{"compound": "Fe₂CoSn₃", "space_group": "Cmmm", "method": "r²SCAN", "μ_0M_s [T]": 0.71, "spin polarisation at the Fermi level [%]": -29}
{"compound": "CaPtGa₂", "space_group": "Cmcm", "method": "r²SCAN", "enthalpy of formation [eV atom⁻¹]": -0.85}
{"compound": "YF3", "space_group": "P63cm", "method": "r2SCAN shifted to the HSE06 gap", "refractive index at 589 nm (E ⊥ c)": 1.60, "refractive index n in the crystallographic c direction at λ = 589 nm": 1.59, "measured": "YF3 (Pnma): refractive index 1.46 (at 2500 nm)"}
{"compound": "ZrIr7", "space_group": "Fm-3m", "method": "r²SCAN", "electric field gradient Vzz at Zr [×10²¹ V/m²]": 0.00}